Computed values

Task: estimate the ωB97X-D3(BJ) result for gaseous VO(NH2)3⁺ (doublet, cation of: triamidooxovanadium).
Answer: V–O interatomic distance 1.532 angstrom, min. V-N distance (centre to ligand) 1.813 angstrom, longest V–N distance from the central atom to a ligand 1.988 angstrom, smallest nitrogen–vanadium–nitrogen angle 105 degrees, largest N–V–N bond angle 118 degrees and smallest N–V–O bond angle 106 degrees